Simulation summary

Within transition-state theory on RPBE//r2SCAN+rVV10, the reaction SiH4(g) → SiH3* + H* (dissociative adsorption) at the two atoms of one dimer (bare Si and bare Si) on Si(001)-(2×1) with all other surface sites capped by Cl (2.36 nm² cell) (remark: r2SCAN+rVV10 missed its lab check on barriers) is found to have a log10 of the rate of crossing the barrier in s⁻¹ (from the gas at 1 Torr, per free site, 400 °C) of 0.4, a log10 of the rate of crossing the barrier in s⁻¹ (from the gas at 1 Torr, per free site, 600 °C) of 1.0, a log10 of the rate of crossing the barrier in s⁻¹ (from the gas at 1 Torr, per free site, 800 °C) of 1.4 and a log10 of the rate of crossing the barrier in s⁻¹ (from the gas at 1 Torr, per free site, 1000 °C) of 1.7.

Within transition-state theory on ωB97M-V//r2SCAN+rVV10 with a CCSD(T) cluster correction, the reaction O-InMe2* + NH3 → O-InMe(NH2)* + CH4 (co-reactant's ligand exchange; following O-H* + InMe3 → O-InMe2* + CH4; the grafted In is bonded to one O and one OH of the surface) on α-cristobalite SiO2(101) with 4.9 single silanols per nm² (1.63 nm² cell) (remark: r2SCAN+rVV10 missed its lab check on barriers) is found to have a log10 of the rate of crossing the barrier in s⁻¹ (from the gas at 1 Torr, per free site, 200 °C) of -2.8, a log10 of the rate of crossing the barrier in s⁻¹ (from the gas at 1 Torr, per free site, 300 °C) of -1.9, a log10 of the rate of crossing the barrier in s⁻¹ (from the gas at 1 Torr, per free site, 400 °C) of -1.3, a log10 of the rate constant of crossing the barrier in s⁻¹ (from the adsorbed state, 100 °C) of -4.7, a log10 of the rate constant of crossing the barrier in s⁻¹ (from the adsorbed state, 200 °C) of -1.2 and a log10 of the rate constant of crossing the barrier in s⁻¹ (from the adsorbed state, 300 °C) of 1.0.

Within transition-state theory on r2SCAN+rVV10, the reaction GeH4(g) → GeH3* + H* (dissociative adsorption) at the two atoms of one dimer (bare Si and bare Si) on clean Ge(001)-(2×1) with a top layer of Si (2.56 nm² cell) (remark: this method missed its lab check on barriers) is found to have a log10 of the rate of crossing the barrier in s⁻¹ (from the gas at 1 Torr, per free site, 300 °C) of 3.6, a log10 of the rate of crossing the barrier in s⁻¹ (from the gas at 1 Torr, per free site, 400 °C) of 3.5, a log10 of the rate of crossing the barrier in s⁻¹ (from the gas at 1 Torr, per free site, 500 °C) of 3.5, a log10 of the rate constant of crossing the barrier in s⁻¹ (from the adsorbed state, 300 °C) of 9.6, a log10 of the rate constant of crossing the barrier in s⁻¹ (from the adsorbed state, 400 °C) of 9.9 and a log10 of the rate constant of crossing the barrier in s⁻¹ (from the adsorbed state, 500 °C) of 10.2.